Calculations on La3Pd2Sn4 [C2/m] with vdW-DF-cx (remark: doubtful: it includes the strain energy of another functional's geometry) yield a heat of formation of -0.84 eV/atom.